{"compound": "Sr2Pt4Ga3Sb", "space_group": "P-4m2", "method": "r²SCAN+rVV10", "near-Fermi-level density of states (DOS, window half-width ≈ 0.4 eV) [states/eV per atom]": 0.385}
{"compound": "Hf6InN", "space_group": "R-3, No. 148", "system": "nitrogen-site phosphorus (P_N), 1 of 4 replaced", "method": "r²SCAN", "near-Fermi-level density of states (DOS, window half-width ≈ 0.4 eV) [states/eV per atom]": 0.763}
{"compound": "TaWMoP3", "space_group": "R3", "system": "Zr substituting for Ta, 1 in 4", "method": "GAM", "near-Fermi-level density of states (DOS, window half-width ≈ 0.4 eV) [states/eV per atom]": 0.424}
{"compound": "C15 TiCo2", "space_group": "Fd-3m, No. 227", "system": "titanium-site germanium (Ge_Ti), Ge doping level: 25%", "method": "r²SCAN+rVV10", "near-Fermi-level density of states (DOS, window half-width ≈ 0.4 eV) [states/eV per atom]": 1.307}
{"compound": "L12 NbRh3", "system": "niobium-site palladium (Pd_Nb), Pd doping level: 12.5%", "method": "r²SCAN", "near-Fermi-level density of states (DOS, window half-width ≈ 0.4 eV) [states/eV per atom]": 0.783}
{"compound": "Hf5Ge3", "space_group": "P63/mcm, No. 193", "system": "germanium-site vanadium, 1 of 12 replaced", "method": "BEEF-vdW", "near-Fermi-level density of states (DOS, window half-width ≈ 0.4 eV) [states/eV per atom]": 0.596}
{"compound": "Y2Pd3AgAl4", "space_group": "C222", "system": "In substituting for Pd (4-fold site), 1 in 9", "method": "r²SCAN+SOC", "near-Fermi-level density of states (DOS, window half-width ≈ 0.4 eV) [states/eV per atom]": 0.530}
{"compound": "Ba6NiAu", "space_group": "P-31c, No. 163", "method": "GGA-PBEsol", "near-Fermi-level density of states (DOS, window half-width ≈ 0.4 eV) [states/eV per atom]": 0.919, "VRH shear modulus G [GPa]": 8.30, "E_VRH [GPa]": 20.79, "second-order elastic constant C11 [GPa]": 24.68, "second-order elastic constant C12 [GPa]": 8.39, "second-order elastic constant C13 [GPa]": 7.86}